DFT results

[r2SCAN] Co2Y2Zn (space group #127), Zn-site Cd, substitution level 1/6 (remark: doubtful: the cells may be in different spin or electronic states, so their differences needn't come from the stated change): DOS near EF (about ±0.4 eV) = 0.822 states/eV per atom